PBEsol+DMFT predicts that A15 SnV3 in Pm-3n has a max. long-lived d moment (PM state) of 0.417 Bohr magnetons, a maximum instantaneous local moment of a d shell of 1.960 Bohr magnetons and a mass enhancement factor of 1.433.